First-principles data

We ran r²SCAN+U on V3BaCs2F12 (space group C2/m) and found that its main component V_zz of the EFG tensor at Cs is -2.63 ×10²¹ V/m², its EFG asymmetry (Cs) is 0.69, its magnitude of the Cs quadrupole coupling constant is 0.218 MHz, its highest NQR transition frequency for Cs is 0.044 MHz, its main component V_zz of the EFG tensor at Ba is -13.1 ×10²¹ V/m² and its EFG asymmetry (Ba) is 0.60.

We ran r²SCAN+rVV10 on Bi4Y5P (space group I4/m) and found that its main component V_zz of the EFG tensor at Bi is 4.00 ×10²¹ V/m², its EFG asymmetry (Bi) is 0.29, its magnitude of the Bi quadrupole coupling constant is 40.8 MHz, its highest NQR transition frequency for Bi is 6.75 MHz, its main component V_zz of the EFG tensor at P is 1.98 ×10²¹ V/m² and its EFG asymmetry (P) is 0.00.

We ran r²SCAN+rVV10 on C13H14ClN5 (space group P-1) and found that its main component V_zz of the EFG tensor at Cl is 34.8 ×10²¹ V/m², its EFG asymmetry (Cl) is 0.10, its magnitude of the Cl quadrupole coupling constant is 68.7 MHz and its highest NQR transition frequency for Cl is 34.4 MHz.

We ran r2SCAN on LaNiCuGa5 (space group Imm2) and found that its main component V_zz of the EFG tensor at La is 7.66 ×10²¹ V/m², its EFG asymmetry (La) is 0.38, its magnitude of the La quadrupole coupling constant is 38.1 MHz, its highest NQR transition frequency for La is 8.05 MHz, its main component V_zz of the EFG tensor at Ni is -0.69 ×10²¹ V/m² and its EFG asymmetry (Ni) is 0.35.

We ran r2SCAN on Ir2Rh2FeY2B4 (space group Fmmm) and found that its main component V_zz of the EFG tensor at B is 0.76 ×10²¹ V/m², its EFG asymmetry (B) is 0.91, its magnitude of the B quadrupole coupling constant is 0.750 MHz and its highest NQR transition frequency for B is 0.423 MHz.

We ran r2SCAN on GaIr2TiY (space group I-4m2) and found that its main component V_zz of the EFG tensor at Y is 9.13 ×10²¹ V/m², its EFG asymmetry (Y) is 0.00, its main component V_zz of the EFG tensor at Ti is 0.44 ×10²¹ V/m², its EFG asymmetry (Ti) is 0.00, its magnitude of the Ti quadrupole coupling constant is 2.64 MHz and its highest NQR transition frequency for Ti is 0.566 MHz.

We ran r2SCAN on In2MgSr8 (space group Immm) and found that its main component V_zz of the EFG tensor at Mg is 1.29 ×10²¹ V/m², its EFG asymmetry (Mg) is 0.68, its magnitude of the Mg quadrupole coupling constant is 6.23 MHz, its highest NQR transition frequency for Mg is 1.74 MHz, its main component V_zz of the EFG tensor at In is -6.74 ×10²¹ V/m² and its EFG asymmetry (In) is 0.27.

When Cu4Ni3Y2 (space group Fmmm) is calculated with r2SCAN, the main component V_zz of the EFG tensor at Y is 4.63 ×10²¹ V/m², the EFG asymmetry (Y) is 0.20, the main component V_zz of the EFG tensor at Cu is -2.99 ×10²¹ V/m², the EFG asymmetry (Cu) is 0.04, the magnitude of the Cu quadrupole coupling constant is 15.9 MHz and the highest NQR transition frequency for Cu is 7.94 MHz.